Computed values

AuRhO<sub>2</sub> (R-3m, rhombohedral), +3.6% shear strain between [1-100] and [0001] by PBEsol (remark: doubtful: the gap is so narrow that the bands may be inverted) → m<sub>e</sub>* 0.51 m_0
C<sub>14</sub>H<sub>8</sub>O<sub>2</sub> (P2<sub>1</sub>/c, monoclinic), at 1.5 GPa by rVV10 → m<sub>e</sub>* 2.34 m_0
NaGaAsH (P6<sub>3</sub>mc, hexagonal) by r2SCAN → m<sub>e</sub>* 0.11 m_0
YAgSe<sub>2</sub> (R-3m, rhombohedral) by r2SCAN → m<sub>e</sub>* 0.81 m_0
KBiF6 (R-3) by r2SCAN → m<sub>e</sub>* 1.11 m_0
MgCdZn4O6 (P3) by r2SCAN → m<sub>e</sub>* 0.21 m_0
spinel zinc gallate, +1.5% biaxial strain in the (001) plane, other dimensions held by HSE06 → m<sub>e</sub>* 0.26 m_0
Al<sub>4</sub>BAs<sub>5</sub> (I-4m2, tetragonal), on the lattice of Al4BP5 by r2SCAN → m<sub>e</sub>* 0.34 m_0